Calculated properties

| formula | system | functional | remark | binding energy of occupied level 7 (counted from the highest, with levels of like energy grouped) [eV] | binding energy of occupied level 8 (counted from the highest, with levels of like energy grouped) [eV] | binding energy of occupied level 9 (counted from the highest, with levels of like energy grouped) [eV] | binding energy of occupied level 10 (counted from the highest, with levels of like energy grouped) [eV] | binding energy of occupied level 11 (counted from the highest, with levels of like energy grouped) [eV] | binding energy of occupied level 12 (counted from the highest, with levels of like energy grouped) [eV] |
|---|---|---|---|---|---|---|---|---|---|
| gaseous PtCl4 | name: platinum tetrachloride | G0W0@ωB97X-D3(BJ)//ωB97X-D3(BJ) | not checked against measurements | 12.2 | 12.4 | 12.7 | 13.2 | 13.4 | 13.4 |
| gaseous FeF2 | name: iron difluoride | G0W0@ωB97X-D3(BJ)//ωB97X-D3(BJ) | not checked against measurements | 14.5 | 14.8 | 16.0 | 16.3 | 17.1 | 35.5 |
| gaseous HfCl2(OMe)2 | name: dichlorodimethoxohafnium | G0W0@ωB97X-D3(BJ)//ωB97X-D3(BJ) | not checked against measurements | 13.0 | 16.0 | 16.2 | 22.5 | 24.1 | 30.8 |
| gaseous MoBr(CO) | name: bromo(carbonyl)molybdenum | G0W0@ωB97X-D3(BJ)//ωB97X-D3(BJ) | not checked against measurements | 11.2 | 15.8 | 16.4 | 16.7 | 17.1 | 19.9 |
| gaseous In(iPr)2 | name: diisopropylindium | G0W0@ωB97X-D3(BJ)//ωB97X-D3(BJ) | not checked against measurements | 12.1 | 13.5 | 13.9 | 14.6 | 15.0 | 15.5 |
| gaseous RhF(NH2) | name: amidofluororhodium | G0W0@ωB97X-D3(BJ)//ωB97X-D3(BJ) | not checked against measurements; a ground state's spin is unsure | 12.2 | 13.0 | 13.4 | 14.2 | 14.2 | 15.3 |
| gaseous HfF4(OMe2) | name: (dimethyl ether)tetrafluorohafnium | G0W0@ωB97X-D3(BJ)//ωB97X-D3(BJ) | not checked against measurements | 15.5 | 15.7 | 15.7 | 17.8 | 17.8 | 18.2 |
| gaseous RhCp(CO)(N2) | name: carbonyl(cyclopentadienyl)(dinitrogen)rhodium | G0W0@ωB97X-D3(BJ)//ωB97X-D3(BJ) | not checked against measurements | 13.4 | 13.7 | 14.4 | 15.3 | 15.8 | 16.4 |